{"formula": "YB2/AlN(10-10) metal-semiconductor junction", "xc": "r2SCAN with HSE06 band edges", "remark": "this method failed its lab check", "E_c − E_F at the interface [eV]": 2.75, "E_F − E_v at the interface [eV]": 2.86}
{"formula": "VPd3 on AlGaSb2(001)", "xc": "r2SCAN with HSE06 band edges", "remark": "this method failed its lab check", "E_c − E_F at the interface [eV]": 0.44, "E_F − E_v at the interface [eV]": 0.41}
{"formula": "MgLa/Ge(111) metal-semiconductor junction", "xc": "r2SCAN with HSE06 band edges", "remark": "this method failed its lab check", "E_c − E_F at the interface [eV]": 0.53, "E_F − E_v at the interface [eV]": 0.12}
{"formula": "HgIn(11-20) [R-3m] on top of BP(100) [F-43m]", "xc": "r2SCAN+rVV10 with HSE06 band edges", "remark": "this method failed a lab check: a barrier's change between two metals on one substrate", "E_c − E_F at the interface [eV]": 1.18, "E_F − E_v at the interface [eV]": 0.78}
{"formula": "NbGa3 on Si(001)", "xc": "r2SCAN with HSE06 band edges", "remark": "this method failed its lab check", "E_c − E_F at the interface [eV]": 0.37, "E_F − E_v at the interface [eV]": 0.75}
{"formula": "Ir2Si on Ge(111)", "xc": "r2SCAN with HSE06 band edges", "E_c − E_F at the interface [eV]": 0.62, "E_F − E_v at the interface [eV]": 0.03}
{"formula": "Cmcm CrB(010) on C2/m Gd3BiO3(100)", "xc": "r2SCAN+rVV10 with HSE06 band edges", "remark": "this method failed a lab check: a barrier's change between two metals on one substrate; 4f levels left out", "E_c − E_F at the interface [eV]": 0.79, "E_F − E_v at the interface [eV]": -0.17}
{"formula": "TaP(101) [I4_1md] on top of In4Sn3O12(01-1) [P-1]", "xc": "r2SCAN+rVV10 with HSE06 band edges", "remark": "this method failed a lab check: a barrier's change between two metals on one substrate", "E_c − E_F at the interface [eV]": -0.73, "E_F − E_v at the interface [eV]": 3.51}
{"formula": "CuTe on Si(001)", "xc": "r2SCAN with HSE06 band edges", "remark": "this method failed its lab check", "E_c − E_F at the interface [eV]": 0.15, "E_F − E_v at the interface [eV]": 0.97}
{"formula": "Ni2Si/Si(001) metal-semiconductor junction, with segregated B", "xc": "r2SCAN with HSE06 band edges", "remark": "this method failed its lab check", "E_c − E_F at the interface [eV]": 0.65, "E_F − E_v at the interface [eV]": 0.47}
{"formula": "Sn(110) [I4_1/amd] on top of SnS2(0001) [P-3m1]", "xc": "r2SCAN+rVV10 with HSE06 band edges", "remark": "this method failed a lab check: a barrier's change between two metals on one substrate", "E_c − E_F at the interface [eV]": 0.25, "E_F − E_v at the interface [eV]": 2.03}
{"formula": "Re/InGaP2(001) metal-semiconductor junction", "xc": "r2SCAN with HSE06 band edges", "remark": "this method failed a lab check: a barrier's change between two contacts on one III–V crystal; this method failed a lab check: a barrier's change between two nitrides or other such compounds on Si or Ge", "E_c − E_F at the interface [eV]": 0.69, "E_F − E_v at the interface [eV]": 1.04}
{"formula": "Ti3SiC2/AlGaAs2(001) metal-semiconductor junction", "xc": "r2SCAN with HSE06 band edges", "remark": "this method failed a lab check: a barrier's change between two contacts on one III–V crystal; this method failed a lab check: a barrier's change between two nitrides or other such compounds on Si or Ge", "E_c − E_F at the interface [eV]": 0.72, "E_F − E_v at the interface [eV]": 1.02}
{"formula": "Nb3Sb on Si(001)", "xc": "r2SCAN with HSE06 band edges", "remark": "this method failed its lab check", "E_c − E_F at the interface [eV]": 0.40, "E_F − E_v at the interface [eV]": 0.71}
{"formula": "As in place of Ge or Si at the interface of CoSi2(001) on Si0.5Ge0.5(001)", "case": "1.62×10¹⁴ per cm²", "xc": "DFT-HSE06", "remark": "a nearly equal site gives another shift; an idealized interface; the same calculation in r2SCAN failed its lab check", "electron SBH [eV]": 0.29, "p-type Schottky barrier height [eV]": 0.64}
{"formula": "film of a-Nd0.6Ti0.4O1.7 on GaN", "xc": "r2SCAN with hybrid band edges", "remark": "a learned potential made the glass; this method failed a lab check: barrier for electrons; 4f levels left out", "barrier height for electrons going from GaN to Nd0.6Ti0.4O1.7 [eV]": 1.408}
{"formula": "I4/mmm NbGa3(001) on C2/c Bi2Ti4O11(100)", "xc": "r2SCAN+rVV10 with HSE06 band edges", "remark": "this method failed a lab check: a barrier's change between two metals on one substrate", "E_c − E_F at the interface [eV]": 0.43, "E_F − E_v at the interface [eV]": 3.13}
{"formula": "Al3Sc(111)/orthorhombic perovskite-type LaInO3(100) interface", "xc": "r2SCAN+rVV10 with HSE06 band edges", "E_c − E_F at the interface [eV]": 0.73}
{"formula": "Ti3Ga/AlN(000-1) metal-semiconductor junction", "xc": "r2SCAN with HSE06 band edges", "remark": "this method failed its lab check", "E_c − E_F at the interface [eV]": 0.68, "E_F − E_v at the interface [eV]": 4.93}
{"formula": "film of a-Ba0.6Si0.4O1.4 on 4H-SiC", "xc": "r2SCAN with hybrid band edges", "remark": "a learned potential made the glass; this method failed a lab check: barrier for electrons", "barrier height for electrons going from 4H-SiC to Ba0.6Si0.4O1.4 [eV]": 1.07}
{"formula": "P-62m TaN(10-10) on R-3c Fe2O3(0001)", "xc": "r2SCAN+rVV10 with HSE06 band edges", "remark": "this method failed a lab check: a barrier's change between two metals on one substrate", "E_c − E_F at the interface [eV]": 0.91, "E_F − E_v at the interface [eV]": 2.53}
{"formula": "HfSi2 on Si(110), with segregated Se", "xc": "r2SCAN with HSE06 band edges", "remark": "this method failed its lab check", "E_c − E_F at the interface [eV]": 0.33, "E_F − E_v at the interface [eV]": 0.79}
{"formula": "YPt2/6H-SiC(000-1) metal-semiconductor junction", "xc": "r2SCAN with HSE06 band edges", "remark": "this method failed its lab check", "E_c − E_F at the interface [eV]": 0.96, "E_F − E_v at the interface [eV]": 1.95}
{"formula": "P4/mmm FePt(101) on P-1 CaGe2O5(010)", "xc": "r2SCAN+rVV10 with HSE06 band edges", "remark": "this method failed a lab check: a barrier's change between two metals on one substrate", "E_c − E_F at the interface [eV]": 1.02, "E_F − E_v at the interface [eV]": 3.65}